First-principles data

We ran RPBE on W_Ru substitutional defect at the coincidence-site interface of RuAl(110) and cubic (3C) SiC(111) with Si termination (1 solute per 1.64 nm², 13:20 surface unit cell match, twist angle 16.1°, SiC strain 0.8% and -1.3%) (remark: not checked against measurements; an idealized interface, with no sites tried inside the SiC) and found that its minimum segregation energy over all sites, relative to a substitutional site in bulk RuAl (negative if bound) is -0.22 eV.